Calculated properties

According to DFT-r2SCAN, a (100)-oriented surface of ZrGeO$_4$ (I4$_1$/amd) (terminated by O over ZrGeO$_2$, from the bulk band edges) has a CBM depth below vacuum of 3.01 eV.